When an unsupported 6-cation-layer (010) slab cleaved from ferroelectric o-HfO₂ (Pca21) (polar axis c, 2×1 cell, bare) is calculated with one-shot HSE06 on r2SCAN+rVV10 orbitals and geometries (remark: not checked against measurements), the γ_surf (mean of both faces) is 1.72 J/m², the energy with respect to the bulk monoclinic (P21/c) phase is 541.7 meV per cation and the E(parent bulk) − E(monoclinic P21/c bulk) is 71.9 meV per cation.
We ran r2SCAN on r2SCAN+rVV10 geometries on a free-standing (100) film of 4 cation layers cut from polar orthorhombic (Pca21) Hf0.5Zr0.5O2 (polar axis c, Hf and Zr in alternate planes, bare) (remark: not checked against measurements; it may have no barrier to the lower form; only metastable) and found that its γ_surf (mean of both faces) is 1.56 J/m², its energy with respect to the bulk monoclinic (P21/c) phase is 674.9 meV per cation and its vacuum level (VL) offset of the +P face with respect to the −P face is -0.05 eV.